{"formula": "K₂ScBiTe₄", "sg": "P2/m", "case": "As substitutional on Te (next to 2 Bi, 3 K and 1 Sc), sublattice concentration 1/16", "xc": "r²SCAN", "substitution energy [eV]": 1.73}
{"formula": "Zr₂Co", "sg": "I4/mcm", "case": "Hf substitutional on Zr, sublattice concentration 1/16", "xc": "r2SCAN+SOC", "remark": "doubtful: it includes the strain energy of another functional's geometry", "substitution energy [eV]": -0.06}
{"formula": "In₅GaSb₆", "sg": "Cm", "case": "As substitutional on Sb (site 4 of 6), sublattice concentration 1/18", "xc": "DFT-LDA", "remark": "doubtful: it includes the strain energy of another functional's geometry", "substitution energy [eV]": -0.25}
{"formula": "Sn5Te6", "sg": "C2/m", "case": "P substituting for Te (site 1 of 3), 1 in 18", "xc": "rVV10", "substitution energy [eV]": 0.95}
{"formula": "In₅Al₃P₅As₃", "sg": "P3m1", "case": "Se substitutional on As (site 1 of 3), sublattice concentration 1/9", "xc": "HSE", "remark": "doubtful: it includes the strain energy of another functional's geometry", "substitution energy [eV]": 0.41}
{"formula": "CuZr₂Sb₃", "sg": "P-4m2", "case": "Sn substitutional on Sb (8-fold site), sublattice concentration 1/12", "xc": "GGA-PBEsol", "substitution energy [eV]": 0.66}
{"formula": "A15 Nb₃Pt", "sg": "Pm-3n", "case": "Pb substitutional on Nb, sublattice concentration 1/24", "xc": "DFT-LDA", "remark": "doubtful: it includes the strain energy of another functional's geometry", "substitution energy [eV]": 1.19}
{"formula": "Pt₄Ni₂GeSi₂", "sg": "Pm", "case": "As substitutional on Si (site 2 of 2), sublattice concentration 1/8", "xc": "r²SCAN", "substitution energy [eV]": 1.63}